DD-PBE0 on HSE06 geometries gives the Sn-Ag pair (Sn<sub>Zn</sub>–Ag<sub>Zn</sub>) in OZn (charge +2, spin 1/2, about C1 symmetry, nucleus: Zn with 4 O at 1.96 to 1.98 Å, 3.47 Å from the atom with the most spin) (remark: the isotropic part lacks core polarization) a ⁶⁷Zn Fermi contact parameter a of -5.75 MHz and a Zn-67 anisotropic HFCC A<sub>dip</sub> (A∥ = A<sub>iso</sub> + 2A_dip) of -0.88 MHz.